Zr₂MoRu intermetallic [Fm3̄m]
functional: hybrid DFT (HSE06)
ΔEf: -0.3 eV per atom